Computed values

formula & symmetry & case & functional & r$_{min}$(Mg–P), charge state q = +2 [Å] & r$_{min}$(Mg–P), charge state q = 0 [Å] \\
\hline
ordered Ga$_{0.25}$Al$_{0.75}$P & P$\bar{4}$3m & Mg$_\text{i}$, alloy with an ordered atomic arrangement & HSE06 & 2.42 & 2.41 \\